Computed values

Task: estimate the AMSET without the carriers' screening of phonons (r2SCAN's bands fitted to HSE06's, with spin-orbit coupling) result for Si2BP in I-42d, no. 122.
Answer: share of polar phonons in the pure crystal's scattering of electrons at 600 K 69 %, ratio of the best axis's peak power factor with electrons at 600 K by AMSET to the worst axis's at that doping 3.3, peak power factor with electrons at 600 K by AMSET along the best axis 58.7 μW/(cm K²), conductivity with 10¹⁹ electrons per cm³ at 600 K by AMSET 202 S/cm and mobility with 10¹⁹ electrons per cm³ at 600 K by AMSET 126 cm²/(V s)

Task: estimate the AMSET without the carriers' screening of phonons (r2SCAN's bands fitted to HSE06's, with spin-orbit coupling) result for GaOF in Pmn21, no. 31.
Answer: share of polar phonons in the pure crystal's scattering of electrons at 600 K 87 %, ratio of the best axis's peak power factor with electrons at 600 K by AMSET to the worst axis's at that doping 1.1, peak power factor with electrons at 600 K by AMSET along the best axis 1.3 μW/(cm K²), conductivity with 10¹⁹ electrons per cm³ at 600 K by AMSET 19 S/cm and mobility with 10¹⁹ electrons per cm³ at 600 K by AMSET 12 cm²/(V s)

Task: estimate the AMSET without the carriers' screening of phonons (r2SCAN's bands fitted to HSE06's, with spin-orbit coupling) result for B1 YN.
Answer: share of polar phonons in the pure crystal's scattering of electrons at 600 K 98 %, ratio of the best axis's peak power factor with electrons at 600 K by AMSET to the worst axis's at that doping 1.0, peak power factor with electrons at 600 K by AMSET along the best axis 14.6 μW/(cm K²), conductivity with 10¹⁹ electrons per cm³ at 600 K by AMSET 106 S/cm and mobility with 10¹⁹ electrons per cm³ at 600 K by AMSET 66 cm²/(V s)

Q: What does AMSET without the carriers' screening of phonons (r2SCAN's bands fitted to HSE06's, with spin-orbit coupling) give for MgCu2SiSe2S2 in C2, no. 5?
A: The share of polar phonons in the pure crystal's scattering of electrons at 600 K is 94 %, the ratio of the best axis's peak power factor with electrons at 600 K by AMSET to the worst axis's at that doping is 1.0, the peak power factor with electrons at 600 K by AMSET along the best axis is 5.4 μW/(cm K²), the conductivity with 10¹⁹ electrons per cm³ at 600 K by AMSET is 127 S/cm and the mobility with 10¹⁹ electrons per cm³ at 600 K by AMSET is 79 cm²/(V s).

Task: estimate the AMSET without the carriers' screening of phonons (r2SCAN's bands fitted to HSE06's, with spin-orbit coupling) result for half-Heusler SnPdTi in F-43m, no. 216.
Answer: share of polar phonons in the pure crystal's scattering of electrons at 600 K 96 %, ratio of the best axis's peak power factor with electrons at 600 K by AMSET to the worst axis's at that doping 1.0, peak power factor with electrons at 600 K by AMSET along the best axis 67.7 μW/(cm K²), conductivity with 10¹⁹ electrons per cm³ at 600 K by AMSET 78 S/cm and mobility with 10¹⁹ electrons per cm³ at 600 K by AMSET 48 cm²/(V s)

Q: What does AMSET without the carriers' screening of phonons (r2SCAN's bands fitted to HSE06's, with spin-orbit coupling) give for Al2SiTe in I-42d, no. 122?
A: The share of polar phonons in the pure crystal's scattering of electrons at 600 K is 89 %, the ratio of the best axis's peak power factor with electrons at 600 K by AMSET to the worst axis's at that doping is 2.1, the peak power factor with electrons at 600 K by AMSET along the best axis is 32.8 μW/(cm K²), the conductivity with 10¹⁹ electrons per cm³ at 600 K by AMSET is 90 S/cm and the mobility with 10¹⁹ electrons per cm³ at 600 K by AMSET is 56 cm²/(V s).

Task: estimate the AMSET without the carriers' screening of phonons (r2SCAN's bands fitted to HSE06's, with spin-orbit coupling) result for Bi2TeS2 in R3m, no. 160.
Answer: share of polar phonons in the pure crystal's scattering of electrons at 600 K 93 %, ratio of the best axis's peak power factor with electrons at 600 K by AMSET to the worst axis's at that doping 54.8, peak power factor with electrons at 600 K by AMSET along the best axis 6.2 μW/(cm K²), conductivity with 10¹⁹ electrons per cm³ at 600 K by AMSET 79 S/cm and mobility with 10¹⁹ electrons per cm³ at 600 K by AMSET 49 cm²/(V s)

Task: estimate the AMSET without the carriers' screening of phonons (r2SCAN's bands fitted to HSE06's, with spin-orbit coupling) result for ZnMg2Se2S in Cmc21, no. 36.
Answer: share of polar phonons in the pure crystal's scattering of electrons at 600 K 94 %, ratio of the best axis's peak power factor with electrons at 600 K by AMSET to the worst axis's at that doping 1.1, peak power factor with electrons at 600 K by AMSET along the best axis 3.3 μW/(cm K²), conductivity with 10¹⁹ electrons per cm³ at 600 K by AMSET 76 S/cm and mobility with 10¹⁹ electrons per cm³ at 600 K by AMSET 47 cm²/(V s)

Q: What does AMSET without the carriers' screening of phonons (r2SCAN's bands fitted to HSE06's, with spin-orbit coupling) give for CaBi2Se4 in R-3m?
A: The share of polar phonons in the pure crystal's scattering of electrons at 600 K is 98 %, the ratio of the best axis's peak power factor with electrons at 600 K by AMSET to the worst axis's at that doping is 9.3, the peak power factor with electrons at 600 K by AMSET along the best axis is 3.4 μW/(cm K²), the conductivity with 10¹⁹ electrons per cm³ at 600 K by AMSET is 79 S/cm and the mobility with 10¹⁹ electrons per cm³ at 600 K by AMSET is 49 cm²/(V s).

Task: estimate the AMSET without the carriers' screening of phonons (r2SCAN's bands fitted to HSE06's, with spin-orbit coupling) result for Cd5Te4S in R3m.
Answer: share of polar phonons in the pure crystal's scattering of electrons at 600 K 97 %, ratio of the best axis's peak power factor with electrons at 600 K by AMSET to the worst axis's at that doping 1.1, peak power factor with electrons at 600 K by AMSET along the best axis 3.3 μW/(cm K²), conductivity with 10¹⁹ electrons per cm³ at 600 K by AMSET 153 S/cm and mobility with 10¹⁹ electrons per cm³ at 600 K by AMSET 95 cm²/(V s)

Task: estimate the AMSET without the carriers' screening of phonons (r2SCAN's bands fitted to HSE06's, with spin-orbit coupling) result for spinel WNa2O4.
Answer: share of polar phonons in the pure crystal's scattering of electrons at 600 K 79 %, ratio of the best axis's peak power factor with electrons at 600 K by AMSET to the worst axis's at that doping 1.0, peak power factor with electrons at 600 K by AMSET along the best axis 1.3 μW/(cm K²), conductivity with 10¹⁹ electrons per cm³ at 600 K by AMSET 0.00 S/cm and mobility with 10¹⁹ electrons per cm³ at 600 K by AMSET 0.0 cm²/(V s)

Q: What does AMSET without the carriers' screening of phonons (r2SCAN's bands fitted to HSE06's, with spin-orbit coupling) give for Ge3P4 in P-43m, no. 215?
A: The share of polar phonons in the pure crystal's scattering of electrons at 600 K is 90 %, the ratio of the best axis's peak power factor with electrons at 600 K by AMSET to the worst axis's at that doping is 1.0, the peak power factor with electrons at 600 K by AMSET along the best axis is 48.3 μW/(cm K²), the conductivity with 10¹⁹ electrons per cm³ at 600 K by AMSET is 315 S/cm and the mobility with 10¹⁹ electrons per cm³ at 600 K by AMSET is 197 cm²/(V s).